cubic ZrC (Fm-3m, No. 225), Ru diffusing by the vacancy mechanism, C-site substitutional–vacancy pair, vacancy also on the C site by optB86b-vdW on r2SCAN geometries (remark: not checked against measurements) → solute-vacancy binding energy (positive if they attract) 0.58 eV
amorphous InGaZnO4, Ga atom (bonded to 4 O and 1 H; to 4 O without the defect; 1.68 Å from the defect) at interstitial H (charge -1; as H on metal; nearest metals Zn at 1.7 Å, Ga at 1.7 Å, Ga at 3.1 Å, In at 3.4 Å and In at 3.4 Å) by DFT (r2SCAN) (remark: not checked against measurements; a learned potential made the glass; usually not the lowest form at this charge; includes a lasting rearrangement of the glass; without the cell's charged background, about 0.2 eV higher per unit of positive charge; with the core hole its sign may differ) → initial-state Ga 1s binding-energy shift (relative to its element's mean in the defect-free film) 0.14 eV, initial-state Ga 1s binding-energy shift (relative to the same atom without the defect) -0.34 eV
[FeF4(H2O)2]⁻ + F⁻ = [FeF5(H2O)]²⁻ + H2O (aqueous) by r2SCAN-D4/SMD//B3LYP-D4 with no outer waters (remark: the same calculation in ωB97M-V/SMD missed its lab check; the method's mean absolute error on like measurements is 8.8 log units) → log10 of the binding constant at 25 °C 10.0
Ga-Zn-O in the amorphous phase (Ga:Zn at. ratio 1:2), Zn atom (neighbours O at 1.93, 1.95, 2.01 and 2.10 Å; nearest metal Zn at 2.76 Å; 5.08 Å from the defect) at an O vacancy (charge +1; the missing O was bonded to 1 Ga and 3 Zn; nearest metals Ga at 1.9 Å, Zn at 2.2 Å, Zn at 2.3 Å, Zn at 2.5 Å and Zn at 3.5 Å) by LAK on r2SCAN geometries (remark: not checked against measurements; a learned potential made the glass; it may ionize in a larger cell; the isotropic part lacks core polarization; this form is never the stable one in HSE06) → isotropic ⁶⁷Zn hyperfine coupling 23.5 MHz, principal ⁶⁷Zn hyperfine value (smallest in size) 22.4 MHz, principal ⁶⁷Zn hyperfine value (middle in size) 22.9 MHz, principal ⁶⁷Zn hyperfine value (largest in size) 25.4 MHz